DFT results

rev-vdW-DF2 run on H in place of one Si atom in the top plane of the Si/Ti-terminated Ti5Si3(0001) surface, H sits at the side of the vacancy, whose formation is included (remark: this method missed its lab check on pure metals; not fully relaxed; metastable, as the impurity lies lower away from the site) finished: E_sub(H_Si), references ½ H2 gas and solid Si = 1.36 eV, ΔE_seg (this site minus the equivalent site at 5.1 Å depth) = -1.60 eV